Al1 C2 Fe6 Sn1 (Fm-3m, #225) was studied in DFT-PBEsol, where its compression modulus equals 261 GPa. Within PET-OMat-S (machine-learned potential), Cu4 Ni5 Rh1 (P4/mmm, #123) is found to have a compression modulus of 182 GPa.